Simulation summary

PBEsol run on tetragonal MnPdLaGe₂ in I4̄m2, No. 119, parallel spin configuration finished: V/N = 18.7 Å3/atom
SevenNet-0 (machine-learned potential) run on Ca4Ni4Al in C2/m, -0.75% biaxial strain in the (010) plane finished: elastic strain energy = 0.431 meV per atom, ⟨σ∥⟩ (tension positive) = -0.455 GPa
PBEsol run on orthorhombic SnCoCuTe₄ in Imma, No. 74 finished: DOS within ~0.4 eV of EF = 0.515 states/eV per atom, VRH shear modulus G = 23.48 GPa, E_Hill = 62.84 GPa, ν_VRH = 0.338, speed of sound (longitudinal, polycrystalline) = 3.684 km/s, polycrystalline transverse sound velocity = 1.823 km/s
r2SCAN run on SrCuO2 in Cmcm, -3.6% uniaxial strain along [001] finished: longest center-to-vertex distance in the Cu coordination polyhedron = 1.928 Å, average transverse strain = 0.985 %
r2SCAN run on orthorhombic Zr₄MgN₅ in Immm, No. 71, (001) biaxial strain, ε = +1.5% finished: lattice parameter a = 3.276 Å, b = 4.602 Å, c = 15.96 Å, calculated density = 6.339 g/cm^3, mean NN distance = 2.282 Å, shortest Mg–neighbor distance in the first coordination shell = 2.283 Å
HSE06 run on monoclinic Hf₅Al₁₅La₃O₃₇ in Cc, No. 9 (remark: doubtful: the cells may differ in a second way, such as a distortion that only some of them made, so their differences needn't come from the stated change) finished: calculated E_gap = 5.73 eV
PBEsol run on BeCd4S5 in I-4, +0.75% biaxial strain in the (001) plane finished: V/N = 22.1 Å3/atom
HSE06 run on Ti4MoGeSi2 in Imm2, +2.4% biaxial strain in the (001) plane finished: DOS within ~0.2 eV of EF = 0.448 states/eV per atom, elastic strain energy = 10.39 meV per atom, ⟨σ∥⟩ (tension positive) = 4.531 GPa
PBEsol run on monoclinic Co₄RhRu in C2/m, No. 12 finished: lowest optical phonon frequency at Γ (imaginary shown as negative) = -94.60 cm⁻¹
PBEsol run on cubic LaMg₂Ca in Fm3̄m, No. 225 finished: DOS within ~0.2 eV of EF = 0.990 states/eV per atom, mean Fermi speed = 3.322 10⁵ m/s
MACE-MPA-0 (machine-learned potential) run on YZrGe in P4/nmm (remark: without LO-TO splitting) finished: highest-frequency Γ mode without LO–TO splitting = 223 cm⁻¹
r2SCAN run on orthorhombic Co₁₃Rh₃ in Cmm2, No. 35, (010) biaxial strain, ε = +2% finished: magnetic moment per atom = 1.62 μB per atom
r2SCAN run on tetragonal FeMn₃Y₂Si₄ in P4̄m2, No. 115 finished: DOS within ~0.2 eV of EF = 0.570 states/eV per atom, spin polarisation in the vicinity of the Fermi level = -2.39 %, largest local magnetic moment (spin contribution) = 2.797 μ_B
PBEsol+DMFT run on monoclinic Ti₂FeS₄ in C2/m, No. 12, at a pressure of 2 GPa finished: maximum PM-phase persistent d-shell moment = 0.388 μ_B, highest instantaneous on-site magnetic moment of the d electrons = 1.610 μ_B, mass enhancement factor = 1.333
LDA run on tetragonal silicon carbide (SiC) in P4̄m2, No. 115 finished: DOS within ~0.2 eV of EF = 0.251 states/eV per atom
PET-OMat-S (machine-learned potential) run on rhombohedral In₇NAs₆ in R3m, No. 160 finished: lowest optical phonon frequency at Γ (imaginary shown as negative) = 24.51 cm⁻¹